At the PBEsol level, LiScO2 [R-3m] shows a ΔEf of -2.91 eV atom⁻¹.

At the HSE06+D3(BJ) level, In4S2Se3Te [Pm, monoclinic] (remark: doubtful: it includes the strain energy of another functional's geometry) shows a ΔEf of -0.58 eV atom⁻¹.

According to LDA, Ni5TiS2 [I4/mmm] (remark: doubtful: it includes the strain energy of another functional's geometry) has a ΔEf of -0.52 eV atom⁻¹.

According to PET-OMat-S+D3(BJ) (machine-learned potential), Cu2ZnTiS4 [Pmn21, orthorhombic] has a ΔEf of -0.78 eV atom⁻¹.

At the RPA@r2SCAN level, Sn2SBr2 [R-3m, rhombohedral] shows a ΔEf of -0.70 eV atom⁻¹.

At the SCAN+rVV10 level, MoMnCrO6 [P312, trigonal] (remark: not the ground state; doubtful: it includes the strain energy of another functional's geometry) shows a ΔEf of -2.25 eV atom⁻¹.

According to rVV10, C8H10S4 [P21, monoclinic] has a ΔEf of -0.08 eV atom⁻¹.

According to TPSS, MoSi7C8 [P3m1, trigonal] (remark: doubtful: it includes the strain energy of another functional's geometry) has a ΔEf of -0.21 eV atom⁻¹.

According to r²SCAN, HgMg3S2Te2 [R3m, rhombohedral] (remark: doubtful: it includes the strain energy of another functional's geometry) has a ΔEf of -1.05 eV atom⁻¹.

At the RPA@r2SCAN level, V3WCN2 [Imm2] shows a ΔEf of -0.67 eV atom⁻¹.

According to r²SCAN, SrCaMgAl7 [P-4m2, tetragonal] has a ΔEf of -0.23 eV atom⁻¹.

According to WC, Cs2KInH4 [Cm, monoclinic] has a ΔEf of -0.29 eV atom⁻¹.